We ran HLE16 on Ta on the Ti site (TaTi) in orthorhombic CaTiO3 (Pnma) (25% Ta doping) (remark: doubtful) and found that its M_tot per cell is 1.003 μB and its maximum local spin moment is 0.418 μB.

We ran DFT (PBEsol) on Zn substituting for Na in NaLaTl2I6 (R3) (1 in 4) and found that its M_tot per cell is 1 μB and its maximum local spin moment is 0.281 μB.

We ran DFT-LDA on Sn on the Nb site (SnNb) in cubic Li3NbO4 (I-43m) (site fraction 1/4) and found that its M_tot per cell is 0.998 μB and its maximum local spin moment is 0.119 μB.

When a neutral Eu-on-Mg antisite (EuMg) in tetragonal EuMg2H6 (P4/mmm) (supercell size: 36 atoms) is calculated with DFT (PBEsol), the M_tot per cell is 35 μB and the maximum local spin moment is 6.628 μB.

We ran r2SCAN-L on Zn on the Bi site (ZnBi) in hexagonal Bi2Ge3O9 (P6_3/m) (site fraction 1/4) (remark: doubtful: the moment doesn't fit the electron count, so bands are partly filled on this k-mesh) and found that its M_tot per cell is 0.791 μB and its maximum local spin moment is 0.098 μB.

We ran SOGGA on Ba on the Nb site (BaNb) in ilmenite-type LiNbO3 (R-3) (site fraction 1/8) and found that its M_tot per cell is 3 μB and its maximum local spin moment is 0.465 μB.

When Ag on the Cu site (AgCu) in monoclinic NaCuMnSe2 (Cm) (site fraction 1/6) is calculated with r2SCAN meta-GGA, the M_tot per cell is 0.000 μB and the maximum local spin moment is 4.312 μB.

We ran mBJ on a neutral I vacancy in LiH2SeI (Pmma) (40-atom cell) and found that its M_tot per cell is 1 μB and its maximum local spin moment is 0.299 μB.

We ran MGGAC on O substituting for F in rutile MgF2 (P42/mnm) (12.5% O) and found that its M_tot per cell is 0.999 μB and its maximum local spin moment is 0.757 μB.

When P substituting for Si in Sr3VSi2O8 (P-3m1) (1 in 6) is calculated with r2SCAN+D3(BJ)-ATM (remark: doubtful), the M_tot per cell is 9.926 μB.

We ran r2SCAN meta-GGA on Si on the Ni site (SiNi) in L12 PtNi3 (site fraction 1/24) (remark: doubtful) and found that its M_tot per cell is 20.99 μB.

When Ta on the Bi site (TaBi) in rhombohedral Bi2Se3 (site fraction 1/14) is calculated with TM (remark: doubtful: the moment doesn't fit the electron count, so bands are partly filled on this k-mesh), the M_tot per cell is 1.499 μB and the maximum local spin moment is 0.692 μB.

We ran DFT (PBEsol) on O on the H site (OH) (next to 2 K and 4 Rb) in cubic ordered Rb0.75K0.25H (Pm-3m) (site fraction 1/16) (remark: doubtful: the moment doesn't fit the electron count, so bands are partly filled on this k-mesh) and found that its M_tot per cell is 0.569 μB and its maximum local spin moment is 0.487 μB.

When Pt on the Rh site (PtRh) in rhombohedral KRhO2 (R-3m) (site fraction 1/7) is calculated with vdW-DF2, the M_tot per cell is 1 μB and the maximum local spin moment is 0.494 μB.

When Nb on the Ge site (NbGe) in monoclinic GeCu2O4 (C2/c) (site fraction 1/4) is calculated with r2SCAN meta-GGA (remark: doubtful), the M_tot per cell is 0.000 μB and the maximum local spin moment is 0.622 μB.

When Mo on the Re site (MoRe) (7-fold site) in monoclinic ReI3 (P2_1/m) (site fraction 1/6) is calculated with HLE17, the M_tot per cell is 1 μB and the maximum local spin moment is 0.752 μB.